DFT results

Calculations on MnCo$_{5}$(110) surface (P4/mmm, No. 123) (5.2 Å slab) with DFT-PBEsol yield a magnetic moment of 2.09 μ_B/atom.

Calculations on Y$_{2}$HfP$_{3}$ (I4/mmm, No. 139) with DFT-HSE06 yield an average DOS within approximately ±0.2 eV of the Fermi level of 0.206 states/eV per atom.